Computed values

lithium beryllium oxide Li6BeO4 (No. 137), temperature: 300, bands: hse06, carriers: holes, doping: 19
functional: phonons at Γ and the response to a field (r²SCAN)
static dielectric constant used in AMSET: 7.3
polar phonon effective energy ħω_eff: 94 meV

La3InAl2H18 (P-3), temperature: 300, bands: hse06, carriers: holes, doping: 19
functional: phonons at Γ and the response to a field (r²SCAN)
static dielectric constant used in AMSET: 19.1
polar phonon effective energy ħω_eff: 82 meV